First-principles data

Compound  Space group  Case  Method  Volume per atom [Å3/atom]
intermetallic CoPt₃Ni₂Cu₆  No. 25  -1.2% (100) biaxial strain  PBEsol  12.1
LaScTa₂O₈ (lanthanum scandium tantalum oxide)  No. 8  uniaxially strained by +0.75% along [001]  SevenNet-0 (machine-learned potential)  13.9